DFT results

| crystal | case | theory | remark | highest overall barrier between any state and a later state, with the desorption step counted [eV] |
|---|---|---|---|---|
| Si(111):H with one H per top Si | etch step (*Si)SiF3 + F(g) → *Si• + SiF4(g) (F• breaking the last Si-Si back bond), 1.15 nm² surface cell | HSE06-D3(BJ)//r2SCAN+rVV10 | this method missed its lab check on barriers; its electronic state is in doubt; no saddle was found; semilocal DFT tends to lower or remove radicals' barriers | 0.27 |